Relaxed structures from a DFT study of the etch step *Zn + *OH + HI(g) → *Zn-I + H2O(g) (HI turning OH into H2O) on hydroxylated wurtzite ZnO(0001), with 5.6 bridging OH per nm²

They can include metastable forms, forms that only their symmetry keeps from distorting, and reference structures, such as a clean host or a free molecule. Many lattices were held, and may come from another functional. Learned potentials proposed many of the starting structures, and made any amorphous part.

A slab (11 H, 1 I, 53 O and 48 Zn atoms), relaxed in r2SCAN+rVV10 with the first 54 atoms held:
113
Lattice="11.174 0 0 -5.587 9.677 0 0 0 27.5" pbc="T T F"
H 0.863 1.576 6
H 6.45 1.576 6
H 0.863 4.802 6
H 6.45 4.801 6
H 0.863 8.027 6
H 6.45 8.027 6
O 0.86 1.577 6.964
O 6.447 1.577 6.964
O 3.672 3.197 6.997
O 9.259 3.197 6.997
O 0.86 4.803 6.964
O 6.447 4.803 6.964
O -1.915 6.423 6.997
O 3.672 6.423 6.997
O 0.86 8.028 6.964
O 6.447 8.029 6.964
O -1.915 9.648 6.997
O 3.672 9.649 6.997
Zn 4.475 1.585 7.592
Zn 10.062 1.585 7.592
Zn 1.898 3.19 7.625
Zn 7.486 3.19 7.625
Zn -1.112 4.81 7.592
Zn 4.475 4.81 7.592
Zn -3.689 6.416 7.625
Zn 1.899 6.416 7.625
Zn -1.112 8.036 7.592
Zn 4.475 8.036 7.592
Zn -3.689 9.642 7.625
Zn 1.898 9.642 7.625
O 4.606 1.587 9.586
O 10.193 1.587 9.586
O 1.751 3.179 9.559
O 7.339 3.179 9.559
O -0.981 4.812 9.586
O 4.606 4.812 9.586
O 1.752 6.405 9.559
O 7.339 6.405 9.559
O -0.981 8.038 9.586
O 4.606 8.038 9.586
O -3.836 9.63 9.559
O 1.751 9.63 9.559
Zn 3.638 3.2 10.166
Zn 9.225 3.2 10.166
Zn -1.949 6.425 10.166
Zn 3.638 6.425 10.166
Zn -1.949 9.651 10.166
Zn 3.638 9.651 10.166
Zn 0.864 1.565 10.272
Zn 6.451 1.565 10.272
Zn 0.864 4.791 10.272
Zn 6.451 4.79 10.272
Zn 0.864 8.016 10.272
Zn 6.451 8.016 10.272
O 3.59 3.17 12.141
O 9.154 3.199 12.147
O 3.586 6.376 12.148
O -1.97 6.457 12.142
O 3.646 9.626 12.11
O 0.859 1.585 12.204
O 6.487 1.582 12.235
O 0.866 4.83 12.22
O 0.87 7.993 12.222
O 6.473 8.024 12.213
O -1.982 9.659 12.15
O 6.467 4.803 12.27
Zn 4.58 1.583 12.74
Zn 10.138 1.587 12.721
Zn -1.038 4.814 12.705
Zn 4.544 4.773 12.747
Zn 4.563 7.994 12.695
Zn -1.015 8.06 12.778
Zn 1.819 9.603 12.839
Zn 1.745 3.202 12.901
Zn 7.399 6.441 12.922
Zn -3.826 9.659 12.902
Zn 7.365 3.184 12.992
Zn 1.782 6.411 13
O 10.1 1.58 14.645
O -1.109 4.83 14.632
O 4.576 7.905 14.62
O 4.659 1.594 14.703
O 4.54 4.645 14.714
O -1.017 8.16 14.741
O 1.936 9.529 14.768
O 1.695 3.217 14.857
O -3.729 6.488 14.931
O -3.849 9.671 14.872
O 1.82 6.391 15.005
O 7.329 3.182 15.087
Zn 3.615 0.066 15.288
Zn 3.565 3.091 15.332
Zn 3.786 9.569 15.294
Zn 9.298 3.195 15.366
Zn 6.356 4.905 15.43
Zn 3.733 6.325 15.37
Zn -1.818 6.486 15.362
Zn 6.471 1.378 15.483
Zn 0.677 1.598 15.647
Zn 0.65 4.8 15.593
Zn 6.303 8.051 15.558
Zn 0.777 8.053 15.684
O -0.319 3.209 16.717
O 5.358 6.245 16.704
O -0.287 6.425 16.731
O 5.314 9.56 16.683
O 6.193 0.012 16.914
H 5.5 0.137 17.572
H 5.187 9.527 17.636
I 3.113 1.786 17.715
H -0.371 3.194 17.677
H 5.263 6.124 17.654
H -0.406 6.417 17.686

A slab (11 H, 1 I, 53 O and 48 Zn atoms), relaxed in r2SCAN+rVV10 with the first 54 atoms held:
113
Lattice="11.174 0 0 -5.587 9.677 0 0 0 27.5" pbc="T T F"
H 0.863 1.576 6
H 6.45 1.576 6
H 0.863 4.802 6
H 6.45 4.802 6
H 0.863 8.027 6
H 6.45 8.027 6
O 0.86 1.577 6.964
O 6.447 1.577 6.964
O 3.672 3.197 6.997
O 9.259 3.197 6.997
O 0.86 4.803 6.964
O 6.447 4.803 6.964
O -1.915 6.423 6.997
O 3.672 6.423 6.997
O 0.86 8.028 6.964
O 6.447 8.029 6.964
O -1.915 9.648 6.997
O 3.672 9.648 6.997
Zn 4.475 1.585 7.592
Zn 10.062 1.585 7.592
Zn 1.898 3.19 7.626
Zn 7.486 3.19 7.626
Zn -1.112 4.81 7.592
Zn 4.475 4.81 7.592
Zn -3.688 6.416 7.626
Zn 1.898 6.416 7.626
Zn -1.112 8.036 7.592
Zn 4.475 8.036 7.592
Zn -3.688 9.642 7.626
Zn 1.898 9.642 7.626
O 4.606 1.587 9.586
O 10.193 1.587 9.586
O 1.752 3.179 9.559
O 7.339 3.179 9.559
O -0.981 4.812 9.586
O 4.606 4.812 9.586
O 1.752 6.405 9.559
O 7.339 6.405 9.559
O -0.981 8.038 9.586
O 4.606 8.038 9.586
O -3.836 9.63 9.559
O 1.752 9.63 9.559
Zn 3.638 3.2 10.166
Zn 9.225 3.2 10.166
Zn -1.949 6.425 10.166
Zn 3.638 6.425 10.166
Zn -1.949 9.651 10.166
Zn 3.638 9.651 10.166
Zn 0.864 1.565 10.272
Zn 6.451 1.565 10.272
Zn 0.864 4.791 10.272
Zn 6.451 4.79 10.272
Zn 0.864 8.016 10.272
Zn 6.451 8.016 10.272
O 3.592 3.173 12.136
O 9.19 3.206 12.128
O -1.995 6.435 12.136
O 3.604 6.401 12.128
O -2.018 9.642 12.119
O 3.56 9.643 12.145
O 0.862 1.587 12.22
O 0.889 4.773 12.226
O 6.477 4.821 12.226
O 6.447 8.006 12.22
O 6.473 1.575 12.254
O 0.886 8.021 12.254
Zn 4.544 1.557 12.714
Zn 10.134 1.577 12.706
Zn -1.023 4.825 12.7
Zn 4.566 4.784 12.701
Zn 4.544 8.032 12.707
Zn -1.043 8.051 12.714
Zn 7.384 3.215 12.914
Zn 1.798 6.376 12.913
Zn -3.841 9.633 12.909
Zn 1.79 3.166 12.976
Zn 7.377 6.427 12.977
Zn 1.768 9.637 12.988
O 4.546 1.476 14.65
O 10.063 1.579 14.635
O 4.564 4.733 14.631
O -1.022 4.867 14.629
O 4.474 8.023 14.636
O -1.04 8.121 14.65
O 7.428 3.27 14.916
O 1.84 6.327 14.914
O -3.902 9.636 14.864
O 1.83 3.143 14.975
O 7.416 6.455 14.976
O 1.717 9.637 15.091
Zn -1.839 3.243 15.316
Zn 3.746 6.359 15.317
Zn 6.326 1.695 15.437
Zn 3.742 3.117 15.368
Zn -1.845 6.48 15.367
Zn 0.74 7.9 15.437
Zn -2.026 9.636 15.392
Zn 3.687 9.641 15.375
Zn 0.658 1.554 15.592
Zn 0.715 4.758 15.584
Zn 6.302 4.842 15.584
Zn 6.241 8.045 15.595
O 5.368 3.081 16.684
O -0.278 3.22 16.692
O 5.308 6.382 16.692
O -0.216 6.517 16.685
O 5.267 9.64 16.714
H 5.196 2.815 17.596
H -0.382 3.252 17.648
H 5.203 6.351 17.648
H -0.386 6.781 17.597
H 5.23 9.642 17.676
I -1.848 9.643 17.985

A slab (13 H, 1 I, 54 O and 48 Zn atoms), relaxed in r2SCAN+rVV10 with the first 54 atoms held:
116
Lattice="11.174 0 0 -5.587 9.677 0 0 0 27.5" pbc="T T F"
H 0.863 1.576 6
H 6.45 1.576 6
H 0.863 4.802 6
H 6.45 4.801 6
H 0.863 8.027 6
H 6.45 8.027 6
O 0.86 1.577 6.964
O 6.447 1.577 6.964
O 3.672 3.197 6.997
O 9.259 3.197 6.997
O 0.86 4.803 6.964
O 6.447 4.803 6.964
O -1.915 6.423 6.997
O 3.672 6.423 6.997
O 0.86 8.028 6.964
O 6.447 8.029 6.964
O -1.915 9.648 6.997
O 3.672 9.649 6.997
Zn 4.475 1.585 7.592
Zn 10.062 1.585 7.592
Zn 1.898 3.19 7.625
Zn 7.486 3.19 7.625
Zn -1.112 4.81 7.592
Zn 4.475 4.81 7.592
Zn -3.689 6.416 7.625
Zn 1.899 6.416 7.625
Zn -1.112 8.036 7.592
Zn 4.475 8.036 7.592
Zn -3.689 9.642 7.625
Zn 1.898 9.642 7.625
O 4.606 1.587 9.586
O 10.193 1.587 9.586
O 1.751 3.179 9.559
O 7.339 3.179 9.559
O -0.981 4.812 9.586
O 4.606 4.812 9.586
O 1.752 6.405 9.559
O 7.339 6.405 9.559
O -0.981 8.038 9.586
O 4.606 8.038 9.586
O -3.836 9.63 9.559
O 1.751 9.63 9.559
Zn 3.638 3.2 10.166
Zn 9.225 3.2 10.166
Zn -1.949 6.425 10.166
Zn 3.638 6.425 10.166
Zn -1.949 9.651 10.166
Zn 3.638 9.651 10.166
Zn 0.864 1.565 10.272
Zn 6.451 1.565 10.272
Zn 0.864 4.791 10.272
Zn 6.451 4.79 10.272
Zn 0.864 8.016 10.272
Zn 6.451 8.016 10.272
O 3.578 3.183 12.125
O 9.173 3.159 12.134
O -2.006 6.41 12.139
O 3.591 6.416 12.135
O -1.978 9.622 12.137
O 3.627 9.674 12.139
O 0.902 1.563 12.235
O 6.436 1.584 12.219
O 0.886 4.829 12.235
O 6.44 4.822 12.227
O 6.48 8.011 12.224
O 0.886 8.061 12.246
Zn 4.531 1.579 12.738
Zn -1.041 4.786 12.663
Zn 4.534 4.785 12.736
Zn -1.035 8.011 12.726
Zn 4.57 8.033 12.68
Zn 10.185 1.593 12.771
Zn 7.402 0.016 12.907
Zn 1.783 3.192 12.948
Zn 7.338 3.203 12.905
Zn 1.793 6.447 12.928
Zn -3.786 9.616 12.941
Zn 7.361 6.407 12.981
O -1.048 4.717 14.592
O 4.529 8.023 14.603
O -0.923 1.62 14.733
O 4.471 1.553 14.668
O 4.446 4.747 14.664
O -1.015 7.934 14.681
O 7.459 0.096 14.909
O 1.721 3.241 14.929
O 7.323 3.206 14.873
O -3.743 9.52 14.928
O 7.387 6.367 14.983
O 1.785 6.528 14.985
Zn 9.199 3.148 15.274
Zn -1.873 6.32 15.347
Zn 3.724 6.414 15.332
Zn 3.772 9.658 15.349
Zn 0.74 4.884 15.388
Zn 0.789 8.196 15.402
Zn -1.851 9.581 15.394
Zn 3.644 3.143 15.498
Zn 0.865 1.448 15.608
Zn 6.246 1.629 15.573
Zn 6.224 4.778 15.601
Zn 6.262 7.974 15.602
O 5.385 3.168 16.722
O 5.272 6.389 16.71
O -0.202 9.534 16.687
O 5.275 9.54 16.709
O -0.531 5.738 16.868
O -1.533 3.402 17.298
H -1.133 4.337 17.302
H -0.822 2.823 17.617
H -0.241 6.297 17.598
H -0.316 9.559 17.642
H 5.223 3.115 17.67
H 5.147 6.38 17.664
H 5.266 9.582 17.671
I 2.116 2.104 17.971

A slab (11 H, 1 I, 53 O and 48 Zn atoms), relaxed in r2SCAN+rVV10 with the first 54 atoms held:
113
Lattice="11.174 0 0 -5.587 9.677 0 0 0 27.5" pbc="T T F"
H 0.863 1.576 6
H 6.45 1.576 6
H 0.863 4.802 6
H 6.45 4.801 6
H 0.863 8.027 6
H 6.45 8.027 6
O 0.86 1.577 6.964
O 6.447 1.577 6.964
O 3.672 3.197 6.997
O 9.259 3.197 6.997
O 0.86 4.803 6.964
O 6.447 4.803 6.964
O -1.915 6.423 6.997
O 3.672 6.423 6.997
O 0.86 8.028 6.964
O 6.447 8.029 6.964
O -1.915 9.648 6.997
O 3.672 9.649 6.997
Zn 4.475 1.585 7.592
Zn 10.062 1.585 7.592
Zn 1.898 3.19 7.625
Zn 7.486 3.19 7.625
Zn -1.112 4.81 7.592
Zn 4.475 4.81 7.592
Zn -3.689 6.416 7.625
Zn 1.899 6.416 7.625
Zn -1.112 8.036 7.592
Zn 4.475 8.036 7.592
Zn -3.689 9.642 7.625
Zn 1.898 9.642 7.625
O 4.606 1.587 9.586
O 10.193 1.587 9.586
O 1.751 3.179 9.559
O 7.339 3.179 9.559
O -0.981 4.812 9.586
O 4.606 4.812 9.586
O 1.752 6.405 9.559
O 7.339 6.405 9.559
O -0.981 8.038 9.586
O 4.606 8.038 9.586
O -3.836 9.63 9.559
O 1.751 9.63 9.559
Zn 3.638 3.2 10.166
Zn 9.225 3.2 10.166
Zn -1.949 6.425 10.166
Zn 3.638 6.425 10.166
Zn -1.949 9.651 10.166
Zn 3.638 9.651 10.166
Zn 0.864 1.565 10.272
Zn 6.451 1.565 10.272
Zn 0.864 4.791 10.272
Zn 6.451 4.79 10.272
Zn 0.864 8.016 10.272
Zn 6.451 8.016 10.272
O 3.578 3.189 12.128
O -2.002 6.415 12.14
O 3.607 6.414 12.129
O -1.986 9.635 12.128
O 3.605 9.665 12.143
O 0.908 1.568 12.234
O 6.43 1.551 12.218
O 9.184 3.173 12.165
O 0.893 4.829 12.232
O 6.433 4.833 12.224
O 6.484 8.01 12.223
O 0.887 8.058 12.228
Zn 10.197 1.557 12.735
Zn -1.016 4.822 12.669
Zn -1.026 8.032 12.715
Zn 4.572 8.032 12.68
Zn 4.521 1.582 12.75
Zn 7.29 3.189 12.843
Zn 4.528 4.786 12.757
Zn 1.805 6.46 12.918
Zn -3.783 9.614 12.946
Zn 1.788 3.199 12.965
Zn 7.368 6.41 12.988
Zn 1.796 9.661 12.968
O -1.022 4.753 14.637
O -1.027 7.988 14.647
O 4.562 8.045 14.601
O -0.93 1.618 14.723
O 4.48 1.582 14.675
O 4.46 4.743 14.688
O 7.309 3.186 14.828
Zn 9.179 3.159 14.927
O 1.706 3.252 14.942
O 1.846 6.534 14.919
O -3.746 9.535 14.926
O 7.439 0.031 14.964
O 7.411 6.357 14.989
Zn 3.753 6.433 15.325
Zn 0.79 4.924 15.416
Zn -1.85 6.381 15.36
Zn -1.852 9.612 15.402
Zn 3.754 9.65 15.37
Zn 3.656 3.146 15.537
Zn 0.861 1.462 15.627
Zn 6.254 1.585 15.595
Zn 6.242 4.781 15.608
Zn 6.283 7.989 15.603
Zn 0.723 8.077 15.579
O 5.503 3.185 16.736
O -0.228 6.251 16.687
O 5.298 6.428 16.709
O -0.227 9.571 16.71
O 5.288 9.591 16.706
H -0.293 6.136 17.64
H 5.315 3.147 17.679
H 5.166 6.447 17.661
H -0.392 9.597 17.658
H 5.267 9.674 17.664
I 2.325 2.076 17.913
